Relaxed structures from a DFT study of W substituting for Ru at the Σ5 (210)[001] symmetric tilt grain boundary in CsCl-type RuAl

They can include metastable forms and reference structures, such as a clean host or a free molecule. Learned potentials proposed many of the starting structures, and made any amorphous part.

A periodic cell (Al102Ru101W), relaxed in r2SCAN with the first 36 atoms held:
204
Lattice="8.9491 0 0 0 13.3405 0 0 0 23.1187" pbc="T T T"
Al 1.492 8.792 0.239
Al 4.475 8.792 0.239
Al 7.458 8.792 0.239
Ru 0 10.866 0.193
Ru 2.983 10.866 0.193
Ru 5.966 10.866 0.193
Al 1.492 2.019 0.323
Al 4.475 2.019 0.323
Al 7.458 2.019 0.323
Ru 0 4.009 0.529
Ru 2.983 4.009 0.529
Ru 5.966 4.009 0.529
Al 1.492 5.805 1.626
Al 4.475 5.805 1.626
Al 7.458 5.805 1.626
Al 1.492 12.457 1.63
Al 4.475 12.457 1.63
Al 7.458 12.457 1.63
Ru 0 7.885 1.984
Ru 2.983 7.885 1.984
Ru 5.966 7.885 1.984
Al 1.492 3.628 21.249
Al 4.475 3.628 21.249
Al 7.458 3.628 21.249
Ru 0 8.159 21.508
Ru 2.983 8.159 21.508
Ru 5.966 8.159 21.508
Ru 0 1.497 21.608
Ru 2.983 1.497 21.608
Ru 5.966 1.497 21.608
Al 1.492 12.789 22.153
Al 4.475 12.789 22.153
Al 7.458 12.789 22.153
Ru 1.492 6.187 22.344
Ru 4.475 6.187 22.344
Ru 7.458 6.187 22.344
Ru 0 1.171 2.053
Ru 2.983 1.17 2.053
Ru 5.966 1.17 2.052
Al 1.492 3.223 2.713
Al 4.475 3.222 2.715
Al 7.458 3.222 2.715
Al 1.492 9.86 2.737
Al 4.473 9.861 2.735
Al 7.46 9.861 2.735
Ru 0.001 5.172 3.468
Ru 2.983 5.172 3.468
Ru 5.967 5.17 3.467
Ru 0.001 11.8 3.456
Ru 2.983 11.8 3.456
Ru 5.967 11.801 3.456
Al 1.492 0.496 4.093
Al 4.474 0.498 4.093
Al 7.459 0.498 4.093
Al 1.492 7.202 4.066
Al 4.473 7.201 4.066
Al 7.46 7.201 4.066
Ru 0.002 2.496 4.707
Ru 2.982 2.495 4.707
Ru 5.967 2.494 4.707
Ru 0.003 9.17 4.721
Ru 2.981 9.17 4.721
Ru 5.967 9.171 4.715
Al 1.492 4.468 5.454
Al 4.471 4.468 5.453
Al 7.462 4.468 5.453
Al 1.492 11.121 5.505
Al 4.479 11.122 5.499
Al 7.455 11.122 5.498
Ru 0.007 6.513 6.073
Ru 2.977 6.514 6.073
Ru 5.966 6.507 6.064
Ru 0 13.142 6.074
Ru 2.985 13.143 6.074
Ru 5.967 13.142 6.075
Al 1.492 1.821 6.705
Al 4.472 1.823 6.702
Al 7.462 1.823 6.702
Al 1.492 8.514 6.718
Al 4.475 8.503 6.69
Al 7.458 8.503 6.69
Ru 0.005 3.799 7.441
Ru 2.979 3.799 7.441
Ru 5.966 3.797 7.433
Ru 2.998 10.431 7.511
Ru 5.967 10.407 7.525
Ru 8.934 10.431 7.511
Al 1.492 5.817 7.997
Al 4.46 5.814 7.981
Al 7.473 5.814 7.981
Al 1.492 12.48 8.036
Al 4.479 12.483 8.039
Al 7.454 12.483 8.039
Ru 0.004 1.158 8.728
Ru 2.98 1.158 8.727
Ru 5.967 1.164 8.722
Ru 3 7.822 8.832
Ru 5.966 7.774 8.791
Ru 8.933 7.822 8.831
Al 1.492 3.082 9.462
Al 4.46 3.067 9.454
Al 7.474 3.066 9.454
Al 1.492 9.821 9.52
Al 4.506 9.742 9.632
Al 7.427 9.742 9.632
Ru 5.967 5.12 9.931
Ru 0 5.171 9.998
Ru 2.985 5.171 9.998
Ru 2.986 11.843 10.065
Ru 5.966 11.844 10.062
Ru 8.947 11.842 10.065
Al 1.492 0.536 10.601
Al 4.477 0.542 10.594
Al 7.456 0.541 10.594
W 1.491 7.198 10.71
Ru 4.601 7.129 10.805
Ru 7.333 7.129 10.805
Ru 2.987 2.445 11.747
Ru 8.945 2.445 11.747
Ru 5.966 2.444 11.752
Al 1.492 4.485 11.823
Al 4.492 4.516 11.807
Al 7.442 4.515 11.808
Ru 0.02 9.173 11.911
Ru 2.964 9.172 11.911
Al 1.492 11.239 11.874
Al 4.466 11.282 11.882
Al 7.466 11.282 11.882
Ru 5.966 9.317 12.078
Al 1.491 0.863 13.191
Al 4.472 0.856 13.19
Al 7.46 0.856 13.19
Al 4.49 7.524 13.199
Al 7.443 7.525 13.199
Al 1.492 7.508 13.28
Ru 2.987 5.447 13.539
Ru 5.966 5.448 13.548
Ru 8.945 5.447 13.539
Ru 0.01 12.136 13.601
Ru 2.974 12.136 13.6
Ru 5.966 12.148 13.599
Al 1.492 3.466 14.317
Al 4.474 3.461 14.306
Al 7.459 3.46 14.306
Al 1.492 10.111 14.301
Al 4.493 10.117 14.292
Al 7.439 10.117 14.292
Ru 0 1.522 15.023
Ru 2.982 1.522 15.023
Ru 5.966 1.525 15.02
Ru 2.997 8.176 15.034
Ru 5.966 8.166 15.037
Ru 8.936 8.176 15.034
Al 1.492 6.123 15.631
Al 4.475 6.125 15.625
Al 7.458 6.125 15.625
Al 1.492 12.831 15.659
Al 4.478 12.831 15.652
Al 7.455 12.831 15.652
Ru -0.001 4.16 16.287
Ru 2.985 4.16 16.287
Ru 5.967 4.16 16.284
Ru 2.987 10.844 16.268
Ru 5.966 10.844 16.282
Ru 8.945 10.844 16.269
Al 1.492 8.879 17.017
Al 4.479 8.878 17.026
Al 7.454 8.878 17.026
Al 1.492 2.22 17.082
Al 4.476 2.221 17.081
Al 7.457 2.22 17.081
Ru 2.984 0.2 17.639
Ru 5.966 0.199 17.638
Ru 8.948 0.2 17.639
Ru 0 6.831 17.613
Ru 2.984 6.831 17.613
Ru 5.967 6.827 17.616
Al 1.492 4.84 18.265
Al 4.475 4.84 18.264
Al 7.459 4.84 18.264
Al 1.492 11.518 18.26
Al 4.473 11.518 18.266
Al 7.46 11.518 18.266
Ru 0.002 9.541 19.005
Ru 2.982 9.541 19.005
Ru 5.967 9.542 19.009
Ru 0 2.936 19.113
Ru 2.984 2.936 19.113
Ru 5.967 2.937 19.112
Al 1.492 7.514 19.526
Al 4.475 7.514 19.528
Al 7.458 7.514 19.528
Al 1.492 0.855 19.597
Al 4.475 0.855 19.598
Al 7.458 0.855 19.597
Ru 0.001 12.172 20.288
Ru 2.983 12.172 20.288
Ru 5.967 12.172 20.288
Ru 5.966 5.55 20.365
Ru 0 5.552 20.363
Ru 2.984 5.552 20.363
Al 1.492 10.257 21.025
Al 4.474 10.257 21.026
Al 7.459 10.257 21.026

A periodic cell (Al102Ru101W), relaxed in r2SCAN with the first 36 atoms held:
204
Lattice="8.9491 0 0 0 13.3405 0 0 0 23.1187" pbc="T T T"
Al 1.492 8.792 0.239
Al 4.475 8.792 0.239
Al 7.458 8.792 0.239
Ru 0 10.866 0.193
Ru 2.983 10.866 0.193
Ru 5.966 10.866 0.193
Al 1.492 2.019 0.323
Al 4.475 2.019 0.323
Al 7.458 2.019 0.323
Ru 0 4.009 0.529
Ru 2.983 4.009 0.529
Ru 5.966 4.009 0.529
Al 1.492 5.805 1.626
Al 4.475 5.805 1.626
Al 7.458 5.805 1.626
Al 1.492 12.457 1.63
Al 4.475 12.457 1.63
Al 7.458 12.457 1.63
Ru 0 7.885 1.984
Ru 2.983 7.885 1.984
Ru 5.966 7.885 1.984
Al 1.492 3.628 21.249
Al 4.475 3.628 21.249
Al 7.458 3.628 21.249
Ru 0 8.159 21.508
Ru 2.983 8.159 21.508
Ru 5.966 8.159 21.508
Ru 0 1.497 21.608
Ru 2.983 1.497 21.608
Ru 5.966 1.497 21.608
Al 1.492 12.789 22.153
Al 4.475 12.789 22.153
Al 7.458 12.789 22.153
Ru 1.492 6.187 22.344
Ru 4.475 6.187 22.344
Ru 7.458 6.187 22.344
Ru 0 1.166 2.052
Ru 2.984 1.165 2.052
Ru 5.966 1.165 2.052
Al 1.49 3.215 2.713
Al 4.475 3.214 2.713
Al 7.46 3.215 2.713
Al 1.482 9.863 2.736
Al 4.475 9.878 2.698
Al 7.467 9.863 2.736
Ru 0.001 5.166 3.466
Ru 2.98 5.158 3.457
Ru 5.97 5.159 3.457
Ru 0 11.8 3.467
Ru 2.983 11.8 3.462
Ru 5.967 11.8 3.461
Al 4.475 7.197 4.037
Al 1.49 0.488 4.099
Al 4.475 0.488 4.102
Al 7.459 0.487 4.099
Al 1.486 7.193 4.063
Al 7.463 7.194 4.063
Ru 0 2.485 4.704
Ru 2.979 2.484 4.703
Ru 5.971 2.484 4.703
Ru 0.001 9.164 4.741
Ru 3 9.179 4.686
Ru 5.95 9.179 4.687
Al 4.475 4.438 5.431
Al 1.487 4.456 5.446
Al 7.462 4.456 5.446
Al 1.492 11.102 5.521
Al 4.475 11.119 5.525
Al 7.457 11.102 5.521
Ru 3.004 6.485 6.026
Ru 5.946 6.486 6.026
Ru 0 6.52 6.133
Ru 0.001 13.112 6.095
Ru 2.974 13.126 6.085
Ru 5.976 13.126 6.085
Al 1.587 8.484 6.611
Al 7.363 8.485 6.611
Al 1.49 1.809 6.7
Al 4.475 1.79 6.688
Al 7.46 1.808 6.7
Al 4.475 8.505 6.677
Ru 0 3.782 7.434
Ru 3 3.77 7.428
Ru 5.949 3.77 7.429
Ru 2.974 10.415 7.55
Ru 5.976 10.415 7.55
Ru 0 10.194 7.709
Al 1.558 5.748 7.942
Al 7.391 5.747 7.942
Al 4.475 5.796 7.964
Al 4.475 12.485 8.048
Al 1.498 12.479 8.06
Al 7.452 12.479 8.06
Ru 0 1.168 8.731
Ru 2.985 1.181 8.733
Ru 5.965 1.181 8.733
Ru 2.989 7.779 8.742
Ru 5.962 7.779 8.742
W 8.948 7.868 8.746
Al 1.497 3.104 9.459
Al 4.475 3.122 9.476
Al 7.453 3.103 9.46
Al 4.475 9.745 9.669
Al 1.626 9.781 9.773
Al 7.324 9.782 9.773
Ru 0.001 5.218 9.908
Ru 2.975 5.229 9.972
Ru 5.976 5.229 9.971
Ru 0.001 11.835 10.054
Ru 2.995 11.885 10.085
Ru 5.955 11.886 10.085
Al 1.486 0.574 10.601
Al 4.475 0.601 10.609
Al 7.465 0.574 10.601
Ru 1.411 7.268 10.728
Ru 7.537 7.269 10.728
Ru 4.474 7.23 10.753
Ru 0 2.481 11.768
Ru 2.98 2.506 11.775
Ru 5.969 2.505 11.775
Al 1.475 4.578 11.792
Al 4.475 4.581 11.803
Al 7.474 4.578 11.792
Al 4.474 11.345 11.912
Al 1.485 11.361 11.913
Al 7.465 11.36 11.913
Ru 0.001 9.336 12.11
Ru 2.984 9.359 12.115
Ru 5.965 9.359 12.115
Al 1.493 0.889 13.199
Al 4.474 0.89 13.202
Al 7.456 0.889 13.199
Al 1.508 7.54 13.184
Al 4.475 7.534 13.178
Al 7.442 7.54 13.184
Ru 0 5.486 13.537
Ru 2.984 5.456 13.552
Ru 5.966 5.456 13.552
Ru 0 12.185 13.645
Ru 2.983 12.184 13.637
Ru 5.966 12.184 13.637
Al 1.488 3.484 14.283
Al 4.475 3.479 14.286
Al 7.462 3.484 14.283
Al 1.494 10.128 14.292
Al 4.475 10.128 14.293
Al 7.455 10.127 14.292
Ru 0 1.55 15.032
Ru 2.982 1.552 15.033
Ru 5.967 1.552 15.032
Ru 0 8.18 15.025
Ru 2.986 8.176 15.029
Ru 5.964 8.176 15.029
Al 1.493 6.147 15.62
Al 4.475 6.143 15.621
Al 7.457 6.147 15.62
Al 1.494 12.858 15.674
Al 4.475 12.857 15.672
Al 7.455 12.858 15.674
Ru 0 4.178 16.276
Ru 2.983 4.174 16.28
Ru 5.968 4.174 16.28
Ru 0 10.855 16.276
Ru 2.984 10.855 16.278
Ru 5.966 10.855 16.278
Al 1.492 8.883 17.012
Al 4.475 8.883 17.014
Al 7.458 8.882 17.012
Al 1.491 2.236 17.087
Al 4.475 2.236 17.087
Al 7.459 2.236 17.086
Ru 0 0.212 17.647
Ru 2.983 0.212 17.648
Ru 5.965 0.212 17.648
Ru 0.001 6.836 17.612
Ru 2.984 6.836 17.616
Ru 5.966 6.836 17.616
Al 1.492 4.847 18.26
Al 4.475 4.847 18.26
Al 7.458 4.847 18.26
Al 1.491 11.525 18.266
Al 4.475 11.524 18.267
Al 7.458 11.525 18.266
Ru 0.001 9.545 19.001
Ru 2.983 9.545 19.002
Ru 5.967 9.545 19.002
Ru 0.001 2.946 19.113
Ru 2.983 2.946 19.115
Ru 5.967 2.946 19.115
Al 1.491 7.52 19.527
Al 4.475 7.52 19.529
Al 7.459 7.52 19.527
Al 1.491 0.863 19.602
Al 4.475 0.863 19.603
Al 7.458 0.863 19.602
Ru 0.001 12.174 20.288
Ru 2.983 12.174 20.288
Ru 5.966 12.174 20.288
Ru 0 5.554 20.363
Ru 2.983 5.554 20.363
Ru 5.966 5.554 20.364
Al 1.491 10.257 21.022
Al 4.475 10.257 21.023
Al 7.458 10.257 21.022

A periodic cell (Al102Ru101W), relaxed in r2SCAN with the first 36 atoms held:
204
Lattice="8.9491 0 0 0 13.3405 0 0 0 23.1187" pbc="T T T"
Al 1.492 8.792 0.239
Al 4.475 8.792 0.239
Al 7.458 8.792 0.239
Ru 0 10.866 0.193
Ru 2.983 10.866 0.193
Ru 5.966 10.866 0.193
Al 1.492 2.019 0.323
Al 4.475 2.019 0.323
Al 7.458 2.019 0.323
Ru 0 4.009 0.529
Ru 2.983 4.009 0.529
Ru 5.966 4.009 0.529
Al 1.492 5.805 1.626
Al 4.475 5.805 1.626
Al 7.458 5.805 1.626
Al 1.492 12.457 1.63
Al 4.475 12.457 1.63
Al 7.458 12.457 1.63
Ru 0 7.885 1.984
Ru 2.983 7.885 1.984
Ru 5.966 7.885 1.984
Al 1.492 3.628 21.249
Al 4.475 3.628 21.249
Al 7.458 3.628 21.249
Ru 0 8.159 21.508
Ru 2.983 8.159 21.508
Ru 5.966 8.159 21.508
Ru 0 1.497 21.608
Ru 2.983 1.497 21.608
Ru 5.966 1.497 21.608
Al 1.492 12.789 22.153
Al 4.475 12.789 22.153
Al 7.458 12.789 22.153
Ru 1.492 6.187 22.344
Ru 4.475 6.187 22.344
Ru 7.458 6.187 22.344
Ru 0 1.172 2.053
Ru 2.983 1.172 2.054
Ru 5.966 1.171 2.054
Al 1.491 3.223 2.714
Al 4.475 3.223 2.714
Al 7.458 3.223 2.714
Al 1.492 9.865 2.732
Al 4.475 9.865 2.732
Al 7.458 9.865 2.732
Ru 0.001 5.174 3.468
Ru 2.984 5.172 3.468
Ru 5.966 5.172 3.468
Ru 0 11.804 3.458
Ru 2.983 11.806 3.456
Ru 5.967 11.806 3.457
Al 1.49 0.503 4.094
Al 4.475 0.502 4.095
Al 7.459 0.503 4.094
Al 1.491 7.207 4.06
Al 4.475 7.207 4.06
Al 7.458 7.207 4.06
Ru 0 2.502 4.71
Ru 2.984 2.501 4.709
Ru 5.966 2.501 4.709
Ru 0.001 9.178 4.716
Ru 2.984 9.177 4.715
Ru 5.966 9.177 4.715
Al 1.489 4.472 5.455
Al 4.475 4.47 5.455
Al 7.461 4.472 5.455
Al 1.495 11.128 5.503
Al 4.475 11.132 5.495
Al 7.455 11.128 5.503
Ru 0 6.524 6.06
Ru 2.982 6.515 6.056
Ru 5.967 6.516 6.056
Ru 0 13.149 6.078
Ru 2.981 13.152 6.076
Ru 5.969 13.152 6.075
Al 1.489 1.831 6.703
Al 4.475 1.831 6.704
Al 7.46 1.831 6.704
Al 1.499 8.515 6.698
Al 4.475 8.506 6.697
Al 7.45 8.515 6.698
Ru 0 3.806 7.446
Ru 2.981 3.806 7.442
Ru 5.968 3.806 7.442
Ru 0 10.431 7.506
Ru 2.998 10.434 7.516
Ru 5.951 10.434 7.516
Al 1.489 5.831 7.976
Al 4.475 5.821 7.972
Al 7.461 5.831 7.977
Al 1.488 12.491 8.043
Al 4.475 12.509 8.031
Al 7.462 12.491 8.043
Ru 0 1.169 8.734
Ru 2.979 1.183 8.731
Ru 5.97 1.183 8.731
Ru 0 7.822 8.777
Ru 2.993 7.788 8.798
Ru 5.956 7.788 8.798
Al 1.483 3.096 9.473
Al 4.475 3.107 9.463
Al 7.466 3.096 9.473
Al 1.543 9.776 9.549
Al 7.406 9.776 9.547
Al 4.475 9.725 9.653
Ru 0.001 5.205 9.971
Ru 2.98 5.177 9.958
Ru 5.97 5.177 9.959
Ru 2.997 11.862 10.048
Ru 5.953 11.862 10.049
Ru 0.001 11.801 10.082
Al 1.484 0.55 10.595
Al 7.465 0.55 10.595
Al 4.475 0.575 10.596
Ru 1.476 7.238 10.789
Ru 4.474 7.151 10.784
Ru 7.473 7.239 10.789
Ru 0 2.479 11.777
Ru 2.98 2.468 11.774
Ru 5.969 2.469 11.774
Al 4.475 4.535 11.8
Al 1.496 4.552 11.81
Al 7.454 4.553 11.81
W 8.948 9.088 11.863
Al 1.52 11.316 11.882
Al 4.475 11.31 11.886
Al 7.429 11.317 11.882
Ru 2.961 9.319 12.102
Ru 5.989 9.319 12.102
Al 1.487 0.855 13.192
Al 4.474 0.854 13.195
Al 7.461 0.854 13.192
Al 1.593 7.425 13.231
Al 7.355 7.424 13.231
Al 4.475 7.506 13.193
Ru 0 5.432 13.563
Ru 2.999 5.401 13.573
Ru 5.949 5.401 13.573
Ru 0 12.133 13.597
Ru 2.984 12.146 13.623
Ru 5.964 12.146 13.623
Al 1.487 3.445 14.294
Al 4.475 3.429 14.306
Al 7.462 3.445 14.294
Al 1.506 10.101 14.281
Al 4.474 10.109 14.289
Al 7.443 10.101 14.282
Ru 0 8.164 14.949
Ru -0.001 1.514 15.029
Ru 2.979 1.513 15.028
Ru 5.969 1.513 15.028
Ru 2.997 8.156 15.044
Ru 5.952 8.156 15.045
Al 1.486 6.119 15.638
Al 4.475 6.113 15.642
Al 7.463 6.119 15.639
Al 1.49 12.823 15.66
Al 4.474 12.824 15.665
Al 7.459 12.822 15.66
Ru 0 4.146 16.284
Ru 2.981 4.146 16.29
Ru 5.969 4.146 16.29
Ru 0 10.83 16.256
Ru 2.982 10.83 16.278
Ru 5.967 10.83 16.278
Al 1.48 8.86 17.002
Al 4.475 8.868 17.032
Al 7.47 8.861 17.002
Al 1.492 2.211 17.087
Al 4.475 2.212 17.085
Al 7.457 2.211 17.087
Ru 0 0.192 17.641
Ru 2.983 0.19 17.643
Ru 5.966 0.19 17.643
Ru 0 6.825 17.61
Ru 2.981 6.819 17.621
Ru 5.969 6.819 17.621
Al 1.49 4.83 18.265
Al 4.475 4.83 18.265
Al 7.46 4.83 18.264
Al 1.487 11.509 18.261
Al 4.475 11.507 18.267
Al 7.462 11.509 18.26
Ru 0 9.533 18.998
Ru 2.977 9.534 19.002
Ru 5.973 9.534 19.002
Ru 0.001 2.93 19.115
Ru 2.984 2.93 19.117
Ru 5.966 2.93 19.117
Al 1.49 7.511 19.529
Al 4.475 7.511 19.53
Al 7.46 7.511 19.529
Al 1.491 0.849 19.6
Al 4.475 0.849 19.6
Al 7.458 0.849 19.6
Ru 0 12.166 20.288
Ru 2.983 12.167 20.288
Ru 5.967 12.167 20.288
Ru 0 5.55 20.363
Ru 2.983 5.548 20.366
Ru 5.967 5.548 20.366
Al 1.491 10.254 21.023
Al 4.475 10.253 21.019
Al 7.459 10.254 21.023

A periodic cell (Al102Ru101W), relaxed in r2SCAN with the first 36 atoms held:
204
Lattice="8.9491 0 0 0 13.3405 0 0 0 23.1187" pbc="T T T"
Al 1.492 8.792 0.239
Al 4.475 8.792 0.239
Al 7.458 8.792 0.239
Ru 0 10.866 0.193
Ru 2.983 10.866 0.193
Ru 5.966 10.866 0.193
Al 1.492 2.019 0.323
Al 4.475 2.019 0.323
Al 7.458 2.019 0.323
Ru 0 4.009 0.529
Ru 2.983 4.009 0.529
Ru 5.966 4.009 0.529
Al 1.492 5.805 1.626
Al 4.475 5.805 1.626
Al 7.458 5.805 1.626
Al 1.492 12.457 1.63
Al 4.475 12.457 1.63
Al 7.458 12.457 1.63
Ru 0 7.885 1.984
Ru 2.983 7.885 1.984
Ru 5.966 7.885 1.984
Al 1.492 3.628 21.249
Al 4.475 3.628 21.249
Al 7.458 3.628 21.249
Ru 0 8.159 21.508
Ru 2.983 8.159 21.508
Ru 5.966 8.159 21.508
Ru 0 1.497 21.608
Ru 2.983 1.497 21.608
Ru 5.966 1.497 21.608
Al 1.492 12.789 22.153
Al 4.475 12.789 22.153
Al 7.458 12.789 22.153
Ru 1.492 6.187 22.344
Ru 4.475 6.187 22.344
Ru 7.458 6.187 22.344
Ru 2.984 1.166 2.049
Ru 5.966 1.166 2.049
Ru 0 1.174 2.056
Al 1.492 3.218 2.715
Al 4.475 3.215 2.721
Al 7.457 3.217 2.715
Al 1.493 9.862 2.736
Al 4.475 9.865 2.733
Al 7.457 9.862 2.736
Ru 0 5.158 3.466
Ru 2.982 5.165 3.465
Ru 5.968 5.166 3.466
Ru 0 11.799 3.461
Ru 2.984 11.799 3.462
Ru 5.966 11.799 3.462
Al 4.475 7.219 4.022
Al 1.491 0.493 4.095
Al 4.475 0.499 4.094
Al 7.458 0.493 4.095
Al 1.482 7.204 4.054
Al 7.468 7.205 4.054
Ru 0.001 2.495 4.724
Ru 2.97 2.488 4.708
Ru 5.979 2.488 4.708
Ru 0.001 9.173 4.719
Ru 2.985 9.174 4.721
Ru 5.965 9.174 4.721
Al 4.474 4.436 5.448
Al 1.488 4.467 5.462
Al 7.462 4.467 5.462
Al 1.49 11.114 5.517
Al 4.475 11.112 5.522
Al 7.459 11.114 5.517
Ru 3.011 6.517 6.011
Ru 5.938 6.516 6.01
Ru 0 6.502 6.056
Ru 0.001 13.141 6.079
Ru 2.982 13.135 6.077
Ru 5.967 13.135 6.077
Al 1.488 1.824 6.718
Al 4.475 1.822 6.696
Al 7.461 1.824 6.718
Al 1.501 8.495 6.691
Al 4.475 8.507 6.715
Al 7.448 8.495 6.691
Ru 2.975 3.788 7.43
Ru 5.974 3.788 7.43
Ru 0.001 10.391 7.539
Ru 2.975 10.399 7.55
Ru 8.948 3.92 7.638
Ru 5.975 10.398 7.55
Al 1.601 5.91 7.907
Al 7.349 5.91 7.907
Al 4.474 5.822 7.955
Al 1.48 12.48 8.038
Al 4.475 12.451 8.031
Al 7.47 12.479 8.038
Ru 2.997 1.126 8.72
Ru 5.953 1.126 8.72
Ru 0 1.194 8.736
Ru 0 7.801 8.783
Ru 2.995 7.797 8.836
Ru 5.954 7.797 8.835
Al 4.475 3.061 9.44
Al 1.597 3.005 9.518
Al 7.353 3.004 9.519
Al 1.49 9.706 9.693
Al 4.475 9.715 9.696
Al 7.46 9.706 9.693
W 0 5.168 9.875
Ru 2.999 5.156 9.939
Ru 5.951 5.155 9.938
Ru 0 11.832 10.046
Ru 2.982 11.825 10.05
Ru 5.969 11.825 10.049
Al 1.487 0.518 10.598
Al 4.475 0.515 10.602
Al 7.463 0.518 10.598
Ru 1.434 7.082 10.782
Ru 4.476 7.123 10.816
Ru 7.512 7.082 10.782
Ru 2.999 2.418 11.75
Ru -0.001 2.498 11.734
Ru 5.949 2.418 11.75
Al 1.575 4.498 11.834
Al 4.475 4.533 11.808
Al 7.375 4.498 11.834
Al 1.489 11.315 11.886
Al 4.475 11.313 11.891
Al 7.461 11.315 11.886
Ru 0 9.326 12.079
Ru 2.979 9.334 12.091
Ru 5.97 9.334 12.091
Al 1.485 0.883 13.195
Al 4.474 0.859 13.208
Al 7.464 0.883 13.196
Al 1.494 7.531 13.181
Al 4.475 7.543 13.195
Al 7.456 7.531 13.181
Ru 0 5.447 13.487
Ru 2.998 5.455 13.575
Ru 5.951 5.455 13.575
Ru 0 12.172 13.613
Ru 2.98 12.167 13.616
Ru 5.969 12.167 13.617
Al 1.486 3.481 14.322
Al 4.475 3.469 14.321
Al 7.464 3.481 14.322
Al 1.49 10.117 14.275
Al 4.475 10.117 14.273
Al 7.459 10.116 14.275
Ru 0 1.539 15.032
Ru 2.98 1.536 15.032
Ru 5.969 1.536 15.032
Ru 0 8.167 15.019
Ru 2.98 8.173 15.029
Ru 5.97 8.173 15.029
Al 1.484 6.135 15.614
Al 4.475 6.143 15.638
Al 7.465 6.135 15.614
Al 1.49 12.84 15.66
Al 4.475 12.84 15.661
Al 7.459 12.841 15.66
Ru 0.001 4.17 16.289
Ru 2.982 4.17 16.294
Ru 5.968 4.17 16.294
Ru 0 10.846 16.267
Ru 2.984 10.846 16.268
Ru 5.966 10.846 16.268
Al 1.489 8.878 17.01
Al 4.475 8.876 17.012
Al 7.461 8.878 17.01
Al 1.493 2.228 17.09
Al 4.475 2.229 17.087
Al 7.457 2.228 17.09
Ru 0 0.203 17.642
Ru 2.983 0.203 17.642
Ru 5.966 0.203 17.642
Ru 0.001 6.831 17.612
Ru 2.98 6.833 17.617
Ru 5.97 6.833 17.617
Al 1.492 4.843 18.269
Al 4.475 4.844 18.268
Al 7.459 4.843 18.269
Al 1.491 11.519 18.26
Al 4.475 11.518 18.262
Al 7.458 11.519 18.261
Ru 0.001 9.543 18.999
Ru 2.983 9.542 19
Ru 5.967 9.543 18.999
Ru 0.001 2.939 19.116
Ru 2.984 2.94 19.117
Ru 5.966 2.94 19.117
Al 1.49 7.518 19.528
Al 4.475 7.518 19.527
Al 7.46 7.519 19.528
Al 1.492 0.856 19.599
Al 4.475 0.856 19.599
Al 7.458 0.856 19.599
Ru 0.001 12.171 20.288
Ru 2.983 12.171 20.287
Ru 5.967 12.171 20.287
Ru 0 5.553 20.366
Ru 2.983 5.553 20.365
Ru 5.966 5.553 20.365
Al 1.492 10.255 21.022
Al 4.475 10.255 21.022
Al 7.458 10.255 21.022
